DFT results

- wurtzite ZnO, strained +3% in shear between [1-100] and [11-20]: Tersoff (force field) energy difference ΔE with respect to the unstrained lattice 1.525 meV atom⁻¹, tangential stress 1.322 GPa
- Pd$_3$Pt$_6$ScY$_2$ in C2/m, monoclinic, (010)-plane biaxial strain: -1.5%: PET-MAD-S 1.6 (machine-learned potential) energy difference ΔE with respect to the unstrained lattice 5.736 meV atom⁻¹, mean in-plane stress (negative in compression) -3.713 GPa
- AlIn$_3$N$_4$ in P-43m, cubic, (001)-plane biaxial strain: +1%: PET-MAD-S 1.6 (machine-learned potential) energy difference ΔE with respect to the unstrained lattice 1.537 meV atom⁻¹, mean in-plane stress (negative in compression) 1.707 GPa
- YNaSeTe in I2$_1$2$_1$2$_1$, orthorhombic, (001)-plane biaxial strain: -1.6%: DFT (PBEsol) (remark: doubtful: it relaxed to a cell whose proportions differ from the given one's by over 8%) energy difference ΔE with respect to the unstrained lattice 3.588 meV atom⁻¹, mean in-plane stress (negative in compression) -1.067 GPa